Computed values

Au3AsSe4 (P-43m, #215) by r2SCAN+D3(BJ) => average DOS within approximately ±0.2 eV of the Fermi level 0.537 states/eV per atom
SrNiAgGa (R3m), on the lattice of SrNiCuGa by r2SCAN+rVV10 => average DOS within approximately ±0.2 eV of the Fermi level 0.506 states/eV per atom, ⟨v_F⟩ 6.173 10⁵ m/s